Computed values

A 2D slab of ordered AlTe0.5Se0.5 (R3m) (1-layer slab) was studied in HSE06@PBE (remark: doubtful), where its CBM depth below vacuum equals 3.53 eV.
Within HSEsol, a 2D slab of bulk Janus 3R-MoSSe (3L) (remark: doubtful) is found to have a CBM depth below vacuum of 5.31 eV.
A 2D slab of WSSe (R3m) (2L) was studied in LDA (remark: doubtful), where its CBM depth below vacuum equals 4.76 eV.
A 2D slab of 2H-tungsten ditelluride (1-layer slab) was studied in r²SCAN, where its CBM depth below vacuum equals 3.60 eV.
The (100) surface plane of HfO2 (hafnium oxide) (P4_2/nmc) (7.1 Å thin film) was studied in PBE0@PBE, where its CBM depth below vacuum equals 1.16 eV. Experiment gives HfO2 (phase not stated) an electron affinity of 2.7 eV.
A film, in (110) orientation, of BSb (boron antimonide) (with a thickness of about 8 Å) was studied in PBEsol, where its CBM depth below vacuum equals 4.64 eV.
The (001) surface plane of LiNbO3 (lithium niobate) (C2/c) (19.6 Å thin film) was studied in LDA, where its CBM depth below vacuum equals 3.58 eV. Measurements on LiNbO3 (R3c) find an electron affinity of 1.5 eV.
Within HSE06@PBE, the 2H-silicon carbide (10-10) surface (10.7 Å layer with hydrogen surface passivation) is found to have a CBM depth below vacuum of 1.78 eV.
A 2D slab of ordered GaTe0.5Se0.5 (P6_3mc) (4L) was studied in HSE06@PBE (remark: doubtful), where its CBM depth below vacuum equals 3.57 eV.
Within PBE, the InGa2Al2Sb5 (11-20) surface (R3m) (4.4 Å thin film) is found to have a CBM depth below vacuum of 3.73 eV.
A 2D slab of TiPBr (P3m1) (2L) was studied in LDA (remark: doubtful), where its CBM depth below vacuum equals 4.38 eV.
The (100) surface of IrPdSi2 (Pmn21) (7.0 Å film) was studied in PBE, where its CBM depth below vacuum equals 4.69 eV.